Calculated properties

* Br6 Na1 Ta1 [C2/m]: rVV10 (remark: doubtful) m_e* 1.18 m0
* Ti4FeZn [P4/mmm], (110) surface, 8.3 Å film: DFT-r2SCAN (remark: doubtful) work function 3.98 eV
* Br4 Hg1 Ti2 [C2/m], neutral vacancy on the Br sublattice (site 2 of 2), pure-element reservoirs, 28-atom supercell: PET-OMat-S+D3(BJ) (machine-learned potential) formation energy E_f 3.45 eV
* Cu2 S4 Tl2 Zr1 [C2/m]: r2SCAN+SOC m_e* 0.49 m0
* As2 Au3 K1 Na2 [R3̄m]: r2SCANh cell volume per atom 23.9 Å³ per atom
* La2PdCuO6, (11-20) film, about 8 Å thick, with S for the outermost O: PBEsol+DMFT largest paramagnetic-state d-shell local moment at long times 0.096 μ_B, maximum equal-time d-shell moment 1.165 μ_B, m*/m_band 1.057
* (010) H1 O1 Se1 Y1 surface [P2₁/m], thickness t = 13.8 Å: DFT-HSE06 calculated E_g^dir 3.470 eV
* Fe4GaAl3 [Pmmm]: PBEsol+DMFT largest paramagnetic-state d-shell local moment at long times 0.733 μ_B, maximum equal-time d-shell moment 1.797 μ_B
* F8 Hf1 Sn2 [C2/m], freestanding sheet, thickness of 2 layers: HISS (remark: doubtful) m_e* 3.33 m0
* F1 K1 Nb2 O6 Sr1 [Immm], Hf dopant on a Nb site, 1 out of 8: r2SCAN+D3(BJ)-ATM (remark: doubtful: the moment doesn't fit the electron count, so bands are partly filled on this k-mesh) calculated largest gap near E_F 2.264 eV, calculated HOMO-LUMO energy gap ΔE_HL 0.000 eV
* Ca1 Ga5 Sc4 [P4/mmm]: DFT (LDA) (remark: doubtful: it includes the strain energy of another functional's geometry) heat of formation -0.61 eV per atom
* K2CaCdSb2 [P-4m2], Bi substituting for Cd, 1 in 4: SCAN0 cell spin magnetic moment 1 μ_B, maximum local spin moment 0.170 μ_B
* As3 Nb4 P3 Ta2 [Cm], Si dopant on a P site (next to 5 Nb and 1 Ta), 1 out of 9: BEEF-vdW DOS near E_F (about ±0.4 eV) 0.320 states/eV per atom
* (112̄0) Hf1 Te1 surface [P6̄m2], thickness t = 11.1 Å: HSEsol (remark: doubtful: it includes the strain energy of another functional's geometry) surface formation energy 1.30 J/m^2
* (010) Ge2 Ni1 Pt1 surface [P2₁/m], thickness t = 7.2 Å: DFT-HSE06 work function 4.70 eV
* Pd2PtB2 [C2]: DFT-r2SCAN DOS near E_F (about ±0.4 eV) 0.155 states/eV per atom, G_Hill 66.02 GPa, Young's modulus E in the Hill approximation 179.1 GPa, mixing energy relative to Pt₃B₂ and Pd₃B₂ in the R3̄c structure -22.86 meV/atom, Poisson's ratio (Hill) 0.356, isotropic aggregate V_P 5.021 km/s